Calculated properties

HgCd2Te3(010) surface (space group #9), against: CdTe / r2SCAN+rVV10 / semi-local DFT ionization potential (IP) 5.40 eV / electron affinity (semilocal DFT) 4.80 eV
Cu2HgSiTe2Se2(210) surface (space group #5) / r2SCAN+rVV10 / semi-local DFT ionization potential (IP) 4.92 eV / electron affinity (semilocal DFT) 4.69 eV
CuAlTeSe (space group Cc), (010) surface, atoms: as cut / r2SCAN+rVV10 / semi-local DFT ionization potential (IP) 4.87 eV / electron affinity (semilocal DFT) 3.14 eV
zinc-blende InSb(110) surface / r2SCAN+rVV10 / semi-local DFT ionization potential (IP) 4.65 eV / electron affinity (semilocal DFT) 4.32 eV; vs observed: ionisation energy 4.84 eV (single crystal, (110) face, 1x1 surface), electron affinity 4.59 eV (single crystal, (110) face, photoelectric threshold minus gap)
NaScSnO4 (space group Pmc21), (110) surface / r2SCAN+rVV10 / semi-local DFT ionization potential (IP) 6.24 eV / electron affinity (semilocal DFT) 2.72 eV
PbHgO2(0001) surface (space group #166), against: Si / r2SCAN+rVV10 (remark: a learned potential puts a cut that couldn't be used 0.32 J/m² lower; the crystal distorts in a learned potential) / semi-local DFT ionization potential (IP) 4.19 eV / electron affinity (semilocal DFT) 2.88 eV
HoBiSe3 (space group Pnma), (100) surface / r2SCAN+rVV10 (remark: 4f levels left out) / semi-local DFT ionization potential (IP) 5.56 eV / electron affinity (semilocal DFT) 3.95 eV
HgGa4As4Se(510) surface (space group #8) / r2SCAN+rVV10 / semi-local DFT ionization potential (IP) 5.20 eV / electron affinity (semilocal DFT) 4.41 eV